the reaction of gaseous Ta((CH3)3CN)(N(CH3)2)3 and SiH2Cl2 to Ta((CH3)3CN)(N(CH3)2)2(SiHCl2) plus HN(CH3)2 was studied in ωB97X-D3(BJ), where its length of the newly formed Ta–Si bond in the first product equals 2.59 Å, its Mayer bond index for the Ta-Si bond formed in the first product equals 0.85, its first product's Hirshfeld charge on tantalum equals 0.55 e, its H-N bond length in the second product (bond formed by the reaction) equals 1.01 Å and its H-N Mayer BO (bond formed, product 2) equals 0.98.